Simulation summary

We ran r2SCAN+rVV10 on cubic SnF3(100) with an orthorhombic nickel monosilicide (111) overlayer and found that its shortest nearest-neighbour distance across the interface is 1.96 Å and its interface dipole Δ is -1.24 eV.
When rhombohedral strontium nitride iodide (11-20) with a hexagonal tantalum disilicide (10-11) overlayer, fit 3 is calculated with r2SCAN+rVV10, the shortest nearest-neighbour distance across the interface is 1.70 Å and the interface dipole Δ is 2.98 eV.
When Fm-3m Au(111) on F-43m AlSb(111)B is calculated with r2SCAN+rVV10, the shortest nearest-neighbour distance across the interface is 2.47 Å and the interface dipole Δ is -0.0276 eV.
When P6/mmm YGa2(0001) on P-31m SrSb2O6(10-11) is calculated with r2SCAN+rVV10, the shortest nearest-neighbour distance across the interface is 2.11 Å and the interface dipole Δ is -0.408 eV.
When tetragonal silver tetrafluoroaurate (100) with a hexagonal titanium(10-11) overlayer is calculated with r2SCAN+rVV10, the shortest nearest-neighbour distance across the interface is 1.84 Å and the interface dipole Δ is -1.84 eV.
We ran r2SCAN+rVV10 on Fm-3m Ag(111) on I4/mcm CsN3(100) and found that its shortest nearest-neighbour distance across the interface is 2.53 Å and its interface dipole Δ is 1.48 eV.
We ran r2SCAN+rVV10 on PbFCl-type lanthanum fluorosulfide (001) with a rutile-type ruthenium dioxide (110) overlayer and found that its shortest nearest-neighbour distance across the interface is 1.67 Å and its interface dipole Δ is -0.125 eV.
When cubic vanadium nitride (100) with a tetragonal manganese aluminum (101) overlayer is calculated with r2SCAN+rVV10, the shortest nearest-neighbour distance across the interface is 1.98 Å.